Computed values

When ordered ZrSi0.5Ge0.5 (P2_1/m, no. 11) is calculated with SevenNet-l3i5 (machine-learned potential), the formation energy is -0.88 eV per atom. When a neutral Mo vacancy (site 1 of 2) in W3Mo2N5 (Cm) (30-atom cell) is calculated with r2SCAN meta-GGA, the mean outward shift of the defect site's first shell of neighbours is 0.032 Å and the largest shift of a host atom is 0.120 Å. When the InAlSc4N6(010) surface (C2/m, no. 12) (4.7 Å slab) is calculated with DFT (PBEsol), the work function is 3.27 eV. When neutral V_{N} in B1 yttrium mononitride (32 atoms/cell) is calculated with AM05 (remark: doubtful), the net spin moment of the cell is 0.001 μB and the largest spin moment on one atom is 0.000 μB.